DFT results

InGaZnO4 (P2/m), Mg on Zn's site next to interstitial F, Ga and Zn ordered in rows, charge 0, spin 1/2, about C1 symmetry, nucleus: In with 6 O at 2.16 to 2.23 Å, 5.09 Å from the atom with the most spin by HSE06 hybrid DFT (remark: a lower, rearranged state exists) → C_Q(¹¹⁵In) 193 MHz, nuclear quadrupole coupling asymmetry η 0.49, Voronoi spin population of the atom -0.001 electrons